[BEEF-vdW] 1T-vanadium diselenide: energy of formation = -0.66 eV/atom